First-principles data

crystal; symmetry; system; theory; remark; result
W; Pm-3n; interstitial P, most stable site, P next to 5 W, P taken from PH3 with release of H2; r2SCAN+rVV10 on rescaled r2SCAN geometries; not checked against measurements; "solution energy without ZPE correction 3.86 eV; solution energy with zero-point vibrational energy (ZPVE) evaluated at the r2SCAN level 3.71 eV"
OsAl; Pm-3m; Rh(Os) defect, rich limits from the elemental reference phases or the onset of spontaneous vacancy formation, neglecting secondary compound phases; PBEsol on r2SCAN geometries; not checked against measurements; "Rh impurity formation energy in the Os-rich limit, referenced to bulk Rh -1.44 eV; Rh impurity formation energy in the Al-rich limit, referenced to bulk Rh -2.15 eV"
SnO₂ in the amorphous state; -; one He atom, lowest-energy site in one cell, centered 1.9 Å from the nearest atom of the pristine glass, shortest contact He–O 2.27 Å; PBE0-D3(BJ) on r2SCAN+rVV10 geometries; "not checked against measurements; a learned potential made the glass"; ΔE_sol (free gas → dissolved state, negative if exothermic) 0.44 eV
Ta₃N₅ in the amorphous state; -; one He atom, lowest-energy site in one cell, centered 2.39 Å from the nearest atom of the pristine glass, shortest contact He–N 2.46 Å; r2SCAN+rVV10; "not checked against measurements; a learned potential made the glass; bonds of the glass change; counted from a lower form of the glass"; "ΔE_sol (free gas → dissolved state, negative if exothermic) 0.30 eV; ZPE correction to the solution energy 0.06 eV"
TaN; P-62m; Au on N's site, rich limits set by the pure elements or spontaneous vacancies, ignoring other compounds; PBEsol on r2SCAN geometries; "not checked against measurements; may not be converged with the cell's size"; "Au impurity formation energy in the Ta-rich limit, referenced to bulk Au 6.74 eV; Au impurity formation energy in the N-rich limit, referenced to bulk Au 9.43 eV"
HfC; Fm-3m; interstitial Ir; RPBE on r2SCAN geometries; "not checked against measurements; it pushes an atom of C off its site"; solution energy of Ir relative to bulk Ir 7.68 eV
iridium interstitial in amorphous Zn₂SiO₄; -; charge state q = +1, electron chemical potential at midgap, average over the cells' most stable sites; r2SCAN+rVV10 on r2SCAN geometries; "not checked against measurements; a learned potential made the glass"; "solution energy referenced to bulk Ir 2.11 eV; solution energy relative to a free Ir atom -5.47 eV"
zinc interstitial in amorphous Ta₃N₅; -; charge state q = +2, electron chemical potential at midgap, average over the cells' most stable sites; PBEsol on r2SCAN geometries; "not checked against measurements; a learned potential made the glass"; "solution energy referenced to bulk Zn -1.58 eV; solution energy relative to a free Zn atom -3.16 eV"
Nb₄N₃; I4/mmm; Fe(N) defect, most stable of the symmetry-inequivalent sites; RPBE on r2SCAN geometries; not checked against measurements; solution energy of Fe relative to bulk Fe and N₂ 4.85 eV
Pt; Fm-3m; Br bound to a monovacancy, Br coordinated by 12 Pt, vacancy formation energy included, Br from HBr releasing H₂; PBEsol on rescaled r2SCAN geometries; "not checked against measurements; run without spin, though r2SCAN would give the crystal moments"; "solution energy without ZPE correction 3.08 eV; solution energy with zero-point vibrational energy (ZPVE) evaluated at the r2SCAN level 3.07 eV"
Ni₂Si; Pnma; Co(Ni) defect, lowest of the nonequivalent sites, elemental-reference or zero-vacancy-energy bounds for the rich limits, equilibrium with other compounds disregarded; PBEsol on r2SCAN geometries; not checked against measurements; "Co impurity formation energy in the Ni-rich limit, referenced to bulk Co 0.02 eV; Co impurity formation energy in the Si-rich limit, referenced to bulk Co -0.92 eV"
silver interstitial in amorphous La₂Si₂O₇; -; charge state q = +2, electron chemical potential at midgap, average over the cells' most stable sites; r2SCAN+rVV10 on r2SCAN geometries; "not checked against measurements; a learned potential made the glass; the glass settled further in some cells"; "solution energy referenced to bulk Ag 2.81 eV; solution energy relative to a free Ag atom -0.37 eV"